Calculated properties

Q: What does r2SCAN give for KBaAsO$_4$ [Pnma]?
A: The single-crystal elastic constant C44 is 7.3 GPa, the single-crystal elastic constant C55 is 30.7 GPa and the single-crystal elastic constant C66 is 27.4 GPa.

Task: estimate the r2SCAN result for pyrochlore Lu$_2$Ge$_2$O$_7$.
Answer: mean atoms-in-molecules (AIM) charge on Lu 2.23 e, mean atoms-in-molecules (AIM) charge on Ge 2.56 e and mean atoms-in-molecules (AIM) charge on O -1.37 e